Crystal; Case; Method; Remark; Result
a-InGaZnO4 at a low density of 5.24 g/cm³; "O atom (bonded to 2 In and 1 Ga; 3.06 Å from the defect) at interstitial H (charge +1; as a hydroxyl; nearest metals In at 2.6 Å, In at 2.6 Å, In at 2.9 Å, Ga at 3.1 Å and In at 3.1 Å)"; DFT (r2SCAN); "such values missed their lab check; a learned potential made the glass"; "C_Q(¹⁷O) 4.21 MHz; EFG asymmetry parameter η 0.89"
non-crystalline In–Ga–Zn oxide with [In]:[Ga]:[Zn] = 2:1:1; O atom (bonded to 3 In and 1 Ga at 2.02 to 2.27 Å), pristine, quenched model 2; DFT (r2SCAN); "such values missed their lab check; a learned potential made the glass"; "C_Q(¹⁷O) -3.68 MHz; EFG asymmetry parameter η 0.47"
non-crystalline In–Ga–Zn oxide with [In]:[Ga]:[Zn] = 1:3:2; "O atom (bonded to 2 Ga and 1 Zn; 3.75 Å from the defect) at interstitial H (charge -1; as a hydroxyl; nearest metals Zn at 2.6 Å, In at 2.6 Å, In at 2.7 Å, Ga at 3.0 Å and Ga at 3.1 Å)"; DFT (r2SCAN); "such values missed their lab check; a learned potential made the glass; metals trap two of the electrons, and in HSE06 such forms are almost never as stable as charge +1"; "C_Q(¹⁷O) -3.35 MHz; EFG asymmetry parameter η 0.79"
non-crystalline In–Ga–Zn oxide with [In]:[Ga]:[Zn] = 2:2:1; "O atom (bonded to 1 In and 2 Ga; 2.98 Å from the defect) at interstitial H (charge -1; as a hydroxyl; nearest metals Zn at 2.3 Å, Ga at 2.4 Å, Ga at 2.4 Å, In at 2.8 Å and In at 2.9 Å)"; LAK on r²SCAN geometries; "such values missed their lab check; a learned potential made the glass; it may ionize in a larger cell; metals trap two of the electrons, and in HSE06 such forms are almost never as stable as charge +1"; C_Q(¹⁷O) 5.18 MHz
non-crystalline In–Ga–Zn oxide with [In]:[Ga]:[Zn] = 3:1:2; "O atom (bonded to 1 In and 2 Zn; to 1 In and 3 Zn without the defect; 1.72 Å from the defect) at interstitial H (charge -1; as a hydroxyl; nearest metals Zn at 2.4 Å, Zn at 2.4 Å, Zn at 2.5 Å, In at 2.8 Å and In at 2.9 Å)"; LAK on r²SCAN geometries; "such values missed their lab check; a learned potential made the glass; metals trap two of the electrons, and in HSE06 such forms are almost never as stable as charge +1"; C_Q(¹⁷O) 3.22 MHz
amorphous In-Ga-Zn oxide (In:Ga:Zn = 4:2:3); "O atom (bonded to 3 In and 1 Zn; 3.10 Å from the defect) at an O vacancy holding one H (charge -1; as H on metal; the missing O was bonded to 1 In, 1 Ga and 2 Zn; nearest metals Zn at 1.6 Å, In at 2.0 Å, In at 2.2 Å, Zn at 2.3 Å and Ga at 3.0 Å)"; LAK on r²SCAN geometries; "such values missed their lab check; a learned potential made the glass; it may ionize in a larger cell; metals trap two of the electrons, and in HSE06 such forms are almost never as stable as charge +1"; C_Q(¹⁷O) 2.59 MHz
amorphous In-Ga-Zn oxide (In:Ga:Zn = 1:1:2); "O atom (bonded to 1 In and 2 Zn; 3.42 Å from the defect) at interstitial H (charge +1; as a hydroxyl; nearest metals Zn at 2.5 Å, Zn at 2.6 Å, In at 2.7 Å, In at 2.8 Å and Ga at 2.9 Å)"; DFT (r2SCAN); "such values missed their lab check; a learned potential made the glass; includes a lasting rearrangement of the glass"; "C_Q(¹⁷O) -2.33 MHz; EFG asymmetry parameter η 0.65"